Computed values

We ran vdW-DF-cx on NiPd$_3$Fe$_3$Mn [Pmm2, #25] (remark: doubtful: the average over energy may be far from the value at the Fermi level itself, and can even change the other way) and found that its density of states within about 0.2 eV of the Fermi level is 0.727 states/eV per atom.
We ran DFT (PBEsol) on Co$_2$Fe$_7$ [P-3m1, #164] and found that its density of states within about 0.2 eV of the Fermi level is 0.642 states/eV per atom, its spin polarisation near the Fermi level is 13.31 % and its largest spin moment on one atom is 2.539 μB.
We ran r2SCAN-L on TiFe3Tl2 [P4/mmm] (remark: doubtful) and found that its density of states within about 0.2 eV of the Fermi level is 0.582 states/eV per atom, its spin polarisation near the Fermi level is -39.97 % and its largest spin moment on one atom is 2.706 μB.
When Rh$_7$Nb [Fm-3m, #225] is calculated with HSE06 hybrid DFT, the density of states within about 0.2 eV of the Fermi level is 0.522 states/eV per atom.
We ran r2SCAN meta-GGA on Ca2Ag [I4/mmm] and found that its density of states within about 0.2 eV of the Fermi level is 0.854 states/eV per atom, its mean Fermi velocity is 4.561 10⁵ m/s and its energy relative to the I4/mcm structure is 17.22 meV/atom.
When ZnRh$_2$Ca$_2$ [Immm, #71] is calculated with DFT (PBEsol), the density of states within about 0.2 eV of the Fermi level is 0.608 states/eV per atom, the shear modulus (Hill average) is 31.08 GPa, the Young's modulus (Hill average) is 82.89 GPa, the Poisson's ratio (Hill average) is 0.334, the longitudinal speed of sound in a polycrystal is 4.573 km/s and the transverse speed of sound in a polycrystal is 2.285 km/s.
We ran HSE06 hybrid DFT on TlHf$_2$C [P6$_3$/mmc, #194] (+3% uniaxial strain along [0001]) and found that its density of states within about 0.2 eV of the Fermi level is 0.167 states/eV per atom.
When PdMn [P4/mmm, #123] is calculated with rVV10 (remark: not the ground state; doubtful: it relaxed to a cell whose proportions differ from the given one's by over 8%), the density of states within about 0.2 eV of the Fermi level is 0.568 states/eV per atom, the mean Fermi velocity is 5.414 10⁵ m/s, the spin polarisation near the Fermi level is -47.10 % and the largest spin moment on one atom is 4.013 μB. In experiments on PdMn (CuAuI type, P4/mmm), the ordered moment is 4.4 μB (for Mn, 298 K, neutron diffraction).
We ran r2SCAN meta-GGA on AlCu$_2$AgTe$_4$ [I-42m, #121] and found that its density of states within about 0.2 eV of the Fermi level is 0.641 states/eV per atom, its shear modulus (Hill average) is 9.80 GPa, its Young's modulus (Hill average) is 27.73 GPa, its elastic constant C11 is 60.49 GPa, its elastic constant C12 is 53.41 GPa and its elastic constant C13 is 49.50 GPa.
When GaCuPd$_2$ [P4/mmm, #123] (+1.6% biaxial strain in the (001) plane) is calculated with DFT-LDA, the density of states within about 0.2 eV of the Fermi level is 0.201 states/eV per atom and the mean Fermi velocity is 6.266 10⁵ m/s.
We ran N12 on Ga3AlBSb5 [R3m] and found that its density of states within about 0.2 eV of the Fermi level is 0.037 states/eV per atom.
When TiAuF6 [Fm-3m] is calculated with TPSS, the density of states within about 0.2 eV of the Fermi level is 0.674 states/eV per atom.
When Ru3Ir2Co5 [P3m1] is calculated with r2SCAN meta-GGA, the density of states within about 0.2 eV of the Fermi level is 0.867 states/eV per atom, the spin polarisation near the Fermi level is -30.20 % and the largest spin moment on one atom is 2.073 μB.
We ran r2SCAN meta-GGA on WP (tungsten phosphide) [Fm-3m, #225] and found that its density of states within about 0.2 eV of the Fermi level is 0.975 states/eV per atom, its mean Fermi velocity is 5.832 10⁵ m/s and its energy relative to the Pnma structure is 827.3 meV/atom.
We ran PBEsol+SOC on Co2PtMn [Pmmm] (remark: not the ground state) and found that its density of states within about 0.2 eV of the Fermi level is 1.610 states/eV per atom, its largest spin moment on one atom is 1.467 μB and its largest orbital moment on one atom, in size is 0.041 μB.
We ran DFT (PBEsol) on MnB$_2$ (manganese diboride) [Pmmn, #59] and found that its density of states within about 0.2 eV of the Fermi level is 0.530 states/eV per atom, its spin polarisation near the Fermi level is -8.46 % and its largest spin moment on one atom is 0.245 μB. In the lab, MnB2 (P6/mmm) shows an ordered moment of 2.6 μB (for Mn, 77 K).
When MoRe$_2$Te$_6$ [C2/m, #12] is calculated with r2SCAN+rVV10, the density of states within about 0.2 eV of the Fermi level is 0.604 states/eV per atom.
We ran DFT-LDA on Ni3In [P63/mmc] (at 8 GPa) and found that its density of states within about 0.2 eV of the Fermi level is 1.269 states/eV per atom, its spin polarisation near the Fermi level is -18.47 % and its largest spin moment on one atom is 0.104 μB.
When ZnAuCuPd$_2$ [Cmcm, #63] (on the lattice of Pd2AgAuZn) is calculated with r2SCAN meta-GGA, the density of states within about 0.2 eV of the Fermi level is 0.288 states/eV per atom.
We ran DFT-LDA on Al$_3$Au$_7$ [C2/m, #12] and found that its density of states within about 0.2 eV of the Fermi level is 0.254 states/eV per atom.
When Sn$_2$CuAu$_2$Ni$_3$ [Pm, #6] (+2.4% uniaxial strain along [100], other dimensions held) is calculated with HSE06 hybrid DFT, the density of states within about 0.2 eV of the Fermi level is 0.352 states/eV per atom.
When Au2CuSn [Fm-3m] (at 2 GPa) is calculated with DFT-LDA, the density of states within about 0.2 eV of the Fermi level is 0.270 states/eV per atom and the mean Fermi velocity is 8.962 10⁵ m/s.
We ran TPSS on CdGa7 [Fm-3m] and found that its density of states within about 0.2 eV of the Fermi level is 0.294 states/eV per atom.
We ran r2SCAN meta-GGA on RhV$_4$Nb [F-43m, #216] (-3% uniaxial strain along [001]) and found that its density of states within about 0.2 eV of the Fermi level is 1.219 states/eV per atom, its energy relative to the unstrained cell is 7.130 meV/atom and its uniaxial stress, positive in tension is -5.300 GPa.